DFT results

crystal	space group	system	functional	result	expt.
hexagonal Ti2AlN (titanium aluminum nitride)	P6_3/mmc	neutral antisite Al on the Ti sublattice, 32 atoms per supercell	PBEsol	average outward relaxation of the first-neighbor shell around the defect -0.031 Å; maximum host-atom displacement 0.031 Å	-
monoclinic In3Se2S	Cm	two-dimensional (2D) nanosheet, 2-layer	PBEsol+D3	directional harmonic mean hole mass ⟨1/m_h*⟩⁻¹ 5.411 m0	-
zincblende SiGe	-	(110) slab, 11.9 Å layer with hydrogen surface passivation	SCAN	electron affinity χ 3.43 eV	-
tetragonal In2Te5 (indium telluride)	I4/m	-	PBEsol	a-axis lattice constant 7.960 Å; lattice parameter c 7.271 Å; crystallographic density D_x 6.253 g/cm³; average distance from each atom to its closest neighbor 2.848 Å; avg. distance from In to its 4 NNs 2.821 Å	-
B2 CoFe	Pm-3m	-	AM05	largest single-site spin moment (m_max) 2.724 μ_B	ordered moment 2.9 μB (for Fe)
monoclinic BeZnCdTe3 (beryllium zinc cadmium telluride)	Cc	-	PET-OMAD-S (machine-learned potential)	ΔE_f -0.36 eV per atom	-
trigonal Ta2ZnS4 (tantalum zinc sulfide)	P-3m1	Cd-on-Zn substitution, 1 out of 4	vdW-DF	N(E) within ~0.4 eV of E_F 0.240 states/eV per atom	-
orthorhombic Ti3NbN4 (titanium niobium nitride)	Cmmm	C-on-N substitution (next to 1 Nb and 5 Ti), x_C = 12.5%	vdW-DF-cx	N(E) within ~0.4 eV of E_F 0.395 states/eV per atom	-
rhombohedral NaFeO2 (sodium iron oxide)	R-3m	(11-20) slab, t_film = 4.3 Å	RPBE	ionization potential (IP) 3.11 eV	-
rhombohedral InGaZnO4 (indium gallium zinc oxide)	R3m	(11-20) slab, t_film = 6.7 Å	PBE0+D4	calculated energy gap 3.74 eV	bulk InGaZnO4 (R-3m): band gap 3.5 eV (single crystal)
triclinic Ta3NbO10 (tantalum niobium oxide)	P1	-	PBEsol	V/N 12.0 Å3/atom	-
hexagonal HfMoN2 (hafnium molybdenum nitride)	P-6	-	PET-OMat-S (machine-learned potential)	ΔE_f -1.05 eV per atom	-
Nb3Ga2	P4/mbm	neutral Nb vacancy (6-fold site), 30-atom cell	LDA	N(E) within ~0.4 eV of E_F 0.553 states/eV per atom	-
tetragonal Sc-Nb-Ga compound ScNbGa2	P4/mmm	-	PBEsol	a-axis lattice constant 2.888 Å; lattice parameter c 8.082 Å; crystallographic density D_x 6.830 g/cm³; average distance from each atom to its closest neighbor 2.850 Å; closest atom–atom distance 2.837 Å	-
hexagonal ZrMoS4 (zirconium molybdenum sulfide)	P-6m2	-	PBE+D3(BJ)	N(E) within ~0.4 eV of E_F 0.187 states/eV per atom; isotropic shear modulus μ (Hill approximation) 23.74 GPa; VRH Young's modulus 61.83 GPa; stiffness matrix element C11 159.8 GPa; stiffness matrix element C12 70.53 GPa; stiffness matrix element C13 9.63 GPa	-
BP	-	thin film exposing the (110) face, with a thickness of about 11 Å	LDA	electron affinity χ 5.58 eV	-